Calculations on Sr₂CuSbO₆ [Fm-3m, No. 225] (-1% axial strain in the [001] direction) with GGA-PBEsol yield a magnetic moment of 0.00 μB/atom.
In experiments on K (Im-3m), the bulk modulus is 3.1 GPa (293 K). With GGA-PBE, we obtain for bcc potassium metal a bulk modulus B of 4 GPa.